Computed values

Zn occupying Ti sites at the (011) twin plane in C54 TiSi₂, solute density 3.53 per nm², axis labels chosen so that a < b < c / r2SCAN / minimum Zn–Si separation 2.69 Å / minimum Zn–Ti separation 3.00 Å / net Bader charge of the Zn solute atom 0.34 e / change in grain boundary normal expansion with respect to the clean boundary 0.02 Å